Simulation summary

crystal, theory, remark, result
TiTe2(0001)/hexagonal CdS(11-20) interface, r2SCAN+rVV10, this method failed a lab check: work of separation, work of separation 0.273 J/m²
Ni3P(100)/Cu2HgSiTe4(001) interface, r2SCAN+rVV10, this method failed a lab check: work of separation, work of separation 1.56 J/m²
Pa(110)/PtS2(0001) interface, r2SCAN+rVV10 with HSE06 band edges, this method failed a lab check: a barrier's change between two metals on one substrate, electron barrier 0.573 eV; hole barrier 0.627 eV
P-3m1 PdTe2(0001) on P42/mmc PtS(101), r2SCAN+rVV10, this method failed a lab check: work of separation, work of separation 0.839 J/m²